K2Mn(SO4)F3 [Pbcn]
functional: r²SCAN+U
remark: elastically unstable
elastic stiffness constant C44: -7.6 GPa
elastic stiffness constant C55: 12.6 GPa
elastic stiffness constant C66: 11.8 GPa

Ca2PtIrO6 [C2/m]
functional: r2SCAN
elastic stiffness constant C44: 52.9 GPa
elastic stiffness constant C55: 70.1 GPa
elastic stiffness constant C66: 52.0 GPa
elastic stiffness constant C15: -1.7 GPa
elastic stiffness constant C25: -3.1 GPa
elastic stiffness constant C35: -5.9 GPa

Ta6C5 [C2/m]
functional: r2SCAN
elastic stiffness constant C44: 202 GPa
elastic stiffness constant C55: 215 GPa
elastic stiffness constant C66: 178 GPa
elastic stiffness constant C15: -32.2 GPa
elastic stiffness constant C25: 31.7 GPa
elastic stiffness constant C35: 0.6 GPa

ordered SnTe0.5S0.5 [Pmc2_1]
functional: r²SCAN+rVV10
elastic stiffness constant C11: 71.8 GPa
elastic stiffness constant C12: 29.2 GPa
elastic stiffness constant C13: 12.2 GPa
elastic stiffness constant C22: 34.5 GPa
elastic stiffness constant C23: 14.6 GPa
elastic stiffness constant C33: 57.9 GPa